Calculated properties

LaNi₂Ga (space group R3̄m, #166), same cell size and shape as LaNi₂Si
functional: HISS
calculated bandgap energy: 0.00 eV